Computed values

Li3Cu (Pmm2); DFT (PBEsol) (remark: doubtful: two programs disagree under PBEsol); volume 14.6 Å³/atom